When C on Si's site next to interstitial Cr in diamond cubic Si (Fd-3m) (charge 0, spin 2, about Cs symmetry, nucleus: Si with 1 C at 1.91 Å and 3 Si at 2.37 to 2.42 Å, 3.8 Å from the atom with the most spin) is calculated with DD-PBE0 on HSE06 geometries, the net spin on the atom (in its Voronoi cell) is 0.023 electrons.